Calculated properties

r²SCAN predicts that As1 Rh1 Zr1 (101̄0) [P6̄2m] (slab thickness = 22.9 Å) (remark: doubtful: the cell's symmetry or starting geometry may have kept it from a lower structure) has a density of states within about 0.2 eV of the Fermi energy of 0.450 states/eV per atom.